{"compound": "hafnium dioxide", "space_group": "Pca2_1", "system": "Ti atom occupying a Hf lattice site (Ti_Hf), charge +2, spin 1, about C1 symmetry, nucleus: Hf with 7 O at 2.10 to 2.22 Å, 3.26 Å from the atom with the most spin", "method": "PBEsol on HSE06 geometries", "remark": "hardly checked against measurements for such a metal; a lower, rearranged state exists; the electron may be partly the host's own; the isotropic part lacks core polarization", "isotropic hyperfine coupling constant of ¹⁷⁷Hf [MHz]": -6.01, "¹⁷⁷Hf anisotropic hyperfine parameter b (A∥ = a + 2b) [MHz]": -0.26}